Computed values

At the PBEsol ΔSCF on r²SCAN+rVV10 geometries level, a Si atom (bonded to 2 N and 2 C) of intact adsorbed SiMe2(NMe2)2 on clean (111) surface of iridium (coverage 0.98 × 10¹⁴ cm⁻²) (remark: not checked against measurements; the hole is probably overscreened in this small cell) shows a core-level Si 2p3/2 binding-energy shift (relative to Si bonded to 2 N and 2 C in gaseous SiMe2(NMe2)2, after adding the adsorbate-free surface's work function) of 1.41 eV.
According to ωB97X-D3(BJ), gaseous WO2F (name: fluorodioxotungsten) has an E_ZPE of 0.214 eV.
At the ωB97M-V//ωB97X-D3(BJ) level, the gas-phase dissociative ionization e⁻ + CoCp(CO)(N2) → Co(CO)(N2)⁺ + Cp + 2 e⁻ (remark: not checked against measurements; a ground state's spin is unsure) shows a 0 K thermochemical limit for the reaction of 9.43 eV.
According to HISS, near-interfacial V_O defect with one N atom added, a-Al2O3 on a-InGa3Zn2O8 (distance from interface 1 into the amorphous InGa3Zn2O8: 4.9 Å) (remark: one site in one model; the same calculation in HSE06 missed its lab check) has a +1/0 trap level above the valence band edge of amorphous InGa3Zn2O8 of 2.39 eV.
According to DFT (r2SCAN), an O atom (bonded to 1 In, 1 Ga and 1 Zn; to 2 In and 1 Ga without the defect; 2.86 Å from the defect) at an O vacancy holding one H (charge -1; as H on metal; the missing O was bonded to 1 In, 1 Ga and 1 Zn; nearest metals Ga at 1.8 Å, Zn at 1.9 Å, In at 2.6 Å, Ga at 2.8 Å and Ga at 3.4 Å) in low-density a-InGaZnO4 model with ρ = 5.53 g·cm⁻³ (remark: such values missed their lab check; a learned potential made the glass; metals trap two of the electrons, and in HSE06 such forms are almost never as stable as charge +1) has a C_Q (e²qQ/h) of ¹⁷O of 3.68 MHz and a η (EFG) of 0.17.
According to hybrid DFT (HSE06), wurtzite GaN doped with 4.17% Sb on the cation sites (unstressed single-domain crystal, disorder represented by a single Ga46Sb2N48 quasirandom cell) (remark: not checked against measurements) has a stress-form piezoelectric constant (e31) of -0.35 C/m², a stress-form piezoelectric constant (e15) of -0.26 C/m² and a substrate-clamped piezoelectric coefficient (e31,f) of -0.44 C/m².
At the r²SCAN+rVV10 level, wurtzite GaN with Sr on 8.33% of the cation sites and Si on 8.33% of the cation sites (stress-free, one quasi-random Ga40Sr4Si4N48 cell, single domain) (remark: this method missed its lab check) shows a piezoelectric tensor component d33 of 4.3 pm/V, a piezoelectric tensor component d31 of -1.8 pm/V, a piezoelectric tensor component d15 of -4.4 pm/V and a thin-film piezoelectric coefficient d33,f along c, substrate-clamped of 3.13 pm/V.
According to rev-vdW-DF2 on r²SCAN+rVV10 geometries, one He atom in OSG (SiCOH) with one methyl group per Si atom (modeled as Si22C22O33H66) (at the migration bottleneck of one glass model, centred 1.73 Å from the nearest atom before gas insertion, tightest contact 2.23 Å from guest He to host H) (remark: not checked against measurements; the glass is a bond-switching model) has an Ea for permeation (highest transition state on the easiest route through the glass vs. the free gas) of 0.08 eV and a diffusion barrier (highest point on the lowest-barrier path through the glass, relative to the lowest-energy site) of 0.12 eV.
According to r²SCAN+rVV10, the band of the Si-O stretch of OH bonded to Si (mixed with the bend of OH bonded to Si; motion of the slab's own bonds; the lower in wavenumber of 2 such; 4 modes per cell) on Si0.5Ge0.5(100), with OH on each dimer's Si and H on its Ge, on alternate sides of the row (in-plane cell area of 1.2 nm²) (remark: one random arrangement of the alloy) has a mean bond distance of the stretching bonds of 1.660 Å, a Cartesian IFC between the bonded atoms in the bond direction of 24.2 eV/Å² and a band composition (share of the assigned motion) of 64 %.
At the r²SCAN+rVV10 level, the etch step (*O)3SiF + Cl(g) → (*O)2SiClF + *O• (Cl• breaking the Si-O back bond, from the Si side) on α-cristobalite SiO2(101) with 4.9 F per nm² (1.63 nm² cell) (remark: so low a frequency is only rough) shows a TS imaginary frequency (lower bound) of 188 cm-1.
According to DFT (PBEsol), ZrO2 in the tetragonal P42/nmc structure with Ba replacing 3.12% of the cations, charge-balanced by vacancies on 1.56% of the O sites (coherent with the (001) plane of the polar phase at -2% biaxial strain, in its own most stable orientation, one SQS supercell (Zr31BaO63)) (remark: the same calculation in r2SCAN+rVV10 missed its lab check) has a mean strain-clamped static permittivity, electronic plus ionic of 51.9, a static ε33^S/ε0 (axis 3 along both the film normal and the fourfold axis) of 22.8, a lowest eigenvalue of the clamped static dielectric tensor of 22.6, an intermediate principal component of the static permittivity tensor (clamped) of 60.0 and a largest principal static dielectric constant at fixed strain of 73.0.
According to ωB97X-D3(BJ), gaseous Ga(OH)3 (name: trihydroxogallium) has a Ga–O distance (center to ligand) of 1.776 Å and a θ(O–Ga–O) of 120 °.
According to optB86b-vdW, a parallel bilayer of BN in Ab Ab stacking (in-plane lattice strained +2% along both axes, site letters run upward, cations lowercase and anions uppercase) (remark: not checked against measurements; sensitive to the choice of valence shells) has an energy relative to Ab Bc stacking of 29.72 meV per unit cell and a perpendicular distance between facing atomic planes of neighbouring layers of 3.566 Å.
According to optB88-vdW//r²SCAN+rVV10, HfCl4 adsorbed on a full inhibitor layer of 1,3-dimethylimidazol-2-ylidene (bound by IMe → C5H7N2* + ½ H2; 3.4 per nm²) on bare W(110) (1.48 nm² cell) (remark: not checked against measurements) has an energy of molecular adsorption, with negative values meaning bound of -0.72 eV.
At the r²SCAN+rVV10 level, ZrO2 in the tetragonal P42/nmc structure with Sc replacing 18.8% of the cations, charge-balanced by vacancies on 4.69% of the O sites (unstressed, disorder represented by a single Zr26Sc6O61 quasirandom cell) shows a Q_Bader(Sc), mean of 2.13 e, a Q_Bader(Zr), mean of 2.69 e and a Q_Bader(O), mean of -1.36 e.
According to hybrid DFT (HSE06), the (H_i + F_O) complex in monoclinic HfO2 (P21/c, no. 14) (lowest-energy configuration for each charge state) (remark: not checked against measurements) has a min eig(Pij), elastic dipole tensor, q = -2, EF − E_VBM = 0 (positive for expansion) of -0.8 eV, a median eigenvalue of Pij for q = -2 and EF = Ev (positive = lattice expansion) of 6.8 eV and a largest eigenvalue of the defect force-dipole tensor at charge -2, with the Fermi level at the valence band edge (positive when the defect expands the lattice) of 14.8 eV.